formula; case; method; remark; gallium-69 contact hyperfine constant [MHz]; anisotropic part (A∥ − a_iso)/2 of the ⁶⁹Ga hyperfine interaction [MHz]
monoclinic gallium oxide; complex of Li incorporated on the Ga sublattice and Li incorporated on the Ga sublattice, charge -1, spin 1/2, on the Ga site with 4 O at a mean 1.84 Å and the Ga site with 4 O at a mean 1.84 Å, about C2 symmetry, nucleus: Ga with 4 O at 1.83 to 1.86 Å, 1.84 Å from the atom with the most spin, mean of 2 alike; DD-PBE0 on HSE06 geometries; the isotropic part lacks core polarization; -66.0; 1.24